First-principles data

Compound, Symmetry, Functional, Shear modulus of elasticity [GPa], Young's modulus of elasticity [GPa]
orthorhombic InLa3Te2, "Immm, orthorhombic", r2SCAN+rVV10, 27, 70
2H-copper aluminum oxide, -, DFT-r2SCAN, 89, 230